DFT results

CaVZnF6 [P312, No. 149] ((0001) biaxial strain, ε = +2.4%) was studied in DFT-r2SCAN (remark: without LO-TO splitting), where its highest Γ-point phonon frequency equals 443 cm⁻¹.
Within DFT-PBEsol, HfScAg8 [P4/m] (remark: without LO-TO splitting) is found to have a highest Γ-point phonon frequency of 221 cm⁻¹.
Within PET-OMAD-S (machine-learned potential), ZrNbAs [I4/mmm] (remark: without LO-TO splitting) is found to have a highest Γ-point phonon frequency of 253 cm⁻¹.
BaMg2Au [Cmcm] was studied in DFT-PBEsol (remark: without LO-TO splitting), where its highest Γ-point phonon frequency equals 229 cm⁻¹.
Within DFT-r2SCAN, LaScCu2O2Te2 [P4mm, No. 99] (remark: without LO-TO splitting) is found to have a highest Γ-point phonon frequency of 451 cm⁻¹.
Au4Al3 [I4/mmm, No. 139] (under +5.4% shear between [110] and [001]) was studied in SevenNet-0 (machine-learned potential) (remark: without LO-TO splitting), where its highest Γ-point phonon frequency equals 310 cm⁻¹.
Within HSE03, AgSn2Te3 [Immm] (remark: without LO-TO splitting) is found to have a highest Γ-point phonon frequency of 118 cm⁻¹.
Within MACE-MPA-0 (machine-learned potential), ZrWNb2 [Fm-3m, No. 225] (remark: without LO-TO splitting) is found to have a highest Γ-point phonon frequency of 189 cm⁻¹.